Simulation summary

| compound | symmetry | case | theory | remark | result |
|---|---|---|---|---|---|
| YScS3 | Pnma | - | r2SCAN | - | net moment 0.00 μB/atom |
| 10^20.5 cm⁻³ Ga-doped germanium grown at a temperature of 750 °C | - | - | VASP (PBEsol) | in holes, at the solubility limit | log10 of the doping limit per cm³ 20.87 |
| ScGa2 | Imma | (011) surface plane | PBE | - | work function 4.37 eV |
| ScNiAs | F-43m | - | HSE06 | - | calculated band gap 0.71 eV |
| Na2ZnGeO4 | Pc | - | r2SCAN | - | energy of formation -1.89 eV/atom |
| Li2BaLaGe3 | Cmcm | (001) surface plane | PBE | perhaps lowered by a distortion | surface energy 0.72 J/m2 |
| BaSrScAlPo5 | Cmc21 | - | HSE06 | - | calculated band gap 1.31 eV |
| cation-first InAs/GaInAs2 interface with GaInAs2 under +0% strain | - | - | VASP (LAK) | positive if it keeps its carrier in the second material | valence band offset -0.129 eV; conduction band offset -0.0476 eV |
| EuGeF | R-3m | - | r2SCAN | the magnetic order is undecided | net moment 0.00 μB/atom |
| DyCoRu2B2 | Cmmm | - | r2SCAN | 4f moments left out; the magnetic order is undecided | net moment 0.17 μB/atom |
| SiC: 4H-SiC with 3 N added and 1 C removed, structure a655fa | - | - | Our DFT code (PBEsol) | - | energy from the start -1.18 eV |
| Zr2Sn2C | P-3m1 | - | r2SCAN | - | net moment 0.00 μB/atom |
| Th2Ni2In | P4/mbm | - | r2SCAN | - | calculated band gap 0.00 eV |
| CsZrTe2 | R-3m | - | r2SCAN+rVV10 | - | volume 34.2 Å³/atom |
| CaFeIrSi2 | I-4m2 | (001) surface plane | r2SCAN | - | surface energy 1.41 J/m2 |
| silicon (111) surface strained by +1.4% with arsenic, hydrogen and antimony each occupying a third of the sites | - | - | PBEsol | - | grafting energy -0.412 eV per site |
| WC/1.4 nm HfO2/0.7 nm SiO2 gate stack with 3 N in the O layer | - | - | Our DFT code (r2SCAN) | - | threshold voltage 0.0268 V; channel charge 11.4 10¹²/cm²; effective work function 4.23 eV |
| Ag3Pd-coated palladium (111) at 150 °C under a strain of +2% | - | - | RPBE | - | lowest exchange energy with the second layer 0.15 eV; CO adsorption energy -1.20 eV |
| AcPtSn | I41md | - | r2SCAN+rVV10 | - | volume 27.5 Å³/atom |
| LaCuBi2 | P4/nmm | - | r2SCAN | - | density 9.59 g/cm³; energy above competing phases 22 meV/atom; cohesive energy 3.73 eV/atom; states at Fermi level 0.30 per eV per atom |
| PtCdSi | F-43m | - | r2SCAN | - | density 9.91 g/cm³; cohesive energy 4.02 eV/atom; states at Fermi level 0.401 per eV per atom |
| NbSBr | Imm2 | (110) surface plane | the study of adsorption in HSE06+D4 (starting from r2SCAN's structures) | - | adsorption energy of CO by HSE06+D4 -1.02 eV |
| KCaP | P4/nmm | - | r2SCAN+U ΔSCF, scaled to measurement | - | estimated energy of Eu²⁺'s lowest 4f-5d absorption 1.81 eV |
| SmCo2Ge2 | I4/mmm | - | r2SCAN | - | volume 16.3 Å³/atom |
| Ba3SbI3 | R3c | - | r2SCAN+rVV10 | - | volume 42.0 Å³/atom |
| Lu3Zr | I4/mmm | - | PBE | - | density 9.46 g/cm³; energy above competing phases 70 meV/atom; cohesive energy 4.61 eV/atom; states at Fermi level 1.44 per eV per atom |
| GdMn2Ge2 | I4/mmm | - | r2SCAN | - | volume 18.4 Å³/atom |
| InP: InP with 3 P removed, in charge state +1, structure 24fde1 | - | - | Our DFT code (PBEsol) | - | energy from the start 0.52 eV |
| Ti(SO4)2 (titanium disulfate) | P-3 | - | r2SCAN+D4 | - | exfoliation energy 15.6 meV/Å²; exfoliation energy without the dispersion term 5.4 meV/Å² |
| Br adsorbed on the Si-terminated 3C-SiC(111) surface strained by −1.03% | - | - | PBEsol | - | grafting energy 0.233 eV per site |
| Ca4Y6Pt7Si3 | Amm2 | - | r2SCAN+rVV10 | - | density 8.00 g/cm³; energy above competing phases 79 meV/atom; cohesive energy 5.65 eV/atom; states at Fermi level 0.44 per eV per atom |
| YTa6Ru3 | P4/mmm | - | r2SCAN | - | density 14.15 g/cm³; energy above competing phases 13 meV/atom; cohesive energy 7.40 eV/atom; states at Fermi level 0.42 per eV per atom |